hexagonal Ni2 Se1 Te1 in P-6m2, no. 187 by r2SCAN -> density 7.67 g cm⁻³, formation energy ΔEcp relative to the most competing phases 66 meV atom⁻¹, E_coh per atom 3.73 eV per atom, electronic density of states at the Fermi level N(EF) 0.35 per eV per atom
gamma-pentatantalum trisilicide by PBE -> density 12.71 g cm⁻³, formation energy ΔEcp relative to the most competing phases 110 meV atom⁻¹, E_coh per atom 7.30 eV per atom, electronic density of states at the Fermi level N(EF) 0.72 per eV per atom [experimental value: density 13060 kg/m³ (hexagonal)]
orthorhombic KN5 (potassium pentazolate) in Cmcm, no. 63 by r2SCAN -> density 1.83 g cm⁻³, E_coh per atom 4.10 eV per atom [experimental value: KN5 (phase not stated): density 2.002 g/cm³ (single crystal, 150 K, X-ray diffraction)]
orthorhombic NaOH (caustic soda) in Imm2, no. 44 by r²SCAN+D3 -> density 2.34 g cm⁻³, formation energy ΔEcp relative to the most competing phases 41 meV atom⁻¹ [experimental value: NaOH (Cmcm): density 2.03 g/cm³]
tetragonal Bi2 Cl1 O4 Y1 in P4/mmm, no. 123 by r²SCAN+rVV10 -> density 7.66 g cm⁻³, formation energy ΔEcp relative to the most competing phases -88 meV atom⁻¹, E_coh per atom 5.07 eV per atom
α-quartz germanium(IV) oxide in P3121, no. 152 by r²SCAN+U+rVV10 -> density 4.39 g cm⁻³ [experimental value: density 4.25 g/cm³ (hexagonal, 298 K)]
rhombohedral Co2 Fe4 Mn1 in R-3m, no. 166 by r2SCAN -> density 8.05 g cm⁻³, E_coh per atom 4.59 eV per atom, electronic density of states at the Fermi level N(EF) 0.512 per eV per atom
Han purple (BaCuSi2O6) in I4/mmm, no. 139 by r2SCAN -> density 4.22 g cm⁻³, formation energy ΔEcp relative to the most competing phases 7 meV atom⁻¹, E_coh per atom 5.92 eV per atom
orthorhombic Br1 Lu1 S1 in Pmmn, no. 59 by optB86b-vdW -> density 5.75 g cm⁻³, formation energy ΔEcp relative to the most competing phases -13 meV atom⁻¹ [experimental value: density 5.67 g/cm³ (FeOCl type, X-ray density)]
cubic Co1 F6 Hg1 Rb2 in Fm-3m, no. 225 by r²SCAN+U -> density 5.60 g cm⁻³
Heusler Ni2MnSb in Fm-3m, no. 225 by r2SCAN -> density 8.91 g cm⁻³, formation energy ΔEcp relative to the most competing phases 109 meV atom⁻¹, E_coh per atom 3.96 eV per atom, electronic density of states at the Fermi level N(EF) 0.51 per eV per atom
monoclinic FeNbO4 (ferric niobate) in C2/m, no. 12 by r²SCAN+U -> density 4.60 g cm⁻³, formation energy ΔEcp relative to the most competing phases -17 meV atom⁻¹